## tetragonal PbSiSn$_8$ (I$\bar{4}$, no. 82)
PET-OMAD-S (machine-learned potential) results
remark: without LO-TO splitting
top zone-centre optical mode: 303 cm⁻¹

## cubic Fe$_3$Si (triiron silicide) (Fm$\bar{3}$m, no. 225)
HSE results
remark: doubtful: the run may have ended in a false, metastable or unconverged electronic or spin state; without LO-TO splitting
top zone-centre optical mode: 339 cm⁻¹